Calculated properties

Formula & Space group & Case & Theory & Remark & Result \\
\hline
monoclinic hafnium oxide & - & Co atom occupying a Hf lattice site, spin-3/2 center with charge +2 and roughly C1 symmetry & PBEsol on HSE06 geometries & a lower, rearranged state exists; the ground state is unsure; another electronic state than HSE06's & net spin on all the Co atoms 1.11 electrons; net spin on all the Hf atoms -0.03 electrons; net spin on all the O atoms 1.92 electrons \\
zinc oxide & - & Co atom occupying a Zn lattice site, net charge +1, S = 2 spin state, roughly Cs-symmetric & hybrid DFT (HSE06) & - & net spin on all the Co atoms 3.15 electrons; net spin on all the O atoms 0.80 electrons; net spin on all the Zn atoms 0.05 electrons \\
diamond cubic Si & Fd-3m & Co on Si's site, charge -2, spin 3/2, about Td symmetry & PBEsol on HSE06 geometries & sensitive to the k-mesh & net spin on all the Co atoms 1.22 electrons; net spin on all the Si atoms 1.78 electrons \\
bixbyite In2O3 & Ia-3 & Co on In's site, charge 0, spin 2, on the In site with 6 O at a mean 2.18 Å, about S6 symmetry & PBEsol on HSE06 geometries & - & net spin on all the Co atoms 2.97 electrons; net spin on all the In atoms 0.04 electrons; net spin on all the O atoms 0.98 electrons \\